Calculated properties

Y₄CuSeS₂ [No. 10], P substituting for Se, 1 in every 4 substituted | r2SCAN meta-GGA | density of states within about 0.4 eV of the Fermi level: 0.503 states/eV per atom